DFT results

HSE06 on r²SCAN geometries predicts that an O atom (neighbours Ga at 1.79 Å (which has 3 O), Zn at 1.91 Å (4 O), Zn at 2.07 Å (4 O); 1.72 Å from the defect) at an O vacancy holding one H (charge 0; as H on metal; the missing O was bonded to 2 Ga and 1 Zn; nearest metals Zn at 1.6 Å, Ga at 1.9 Å, Ga at 2.2 Å, Zn at 3.3 Å and Zn at 3.6 Å) in amorphous Ga-Zn mixed oxide with a molar Ga-to-Zn ratio of 2:1 (remark: not checked against measurements; a learned potential made the glass; this form is never the stable one in HSE06) has a ¹⁷O Fermi contact term of -26.0 MHz, a smallest-magnitude principal value of the ¹⁷O hyperfine tensor of -7.0 MHz, an intermediate-magnitude ¹⁷O A-tensor principal component of -7.4 MHz and a principal value of A(¹⁷O) with the largest magnitude of -63.6 MHz.